Calculated properties

According to r2SCAN, the (100) face of molybdenum monocarbide (MoC) (#198) has a surface energy γ of 1.86 J/m^2.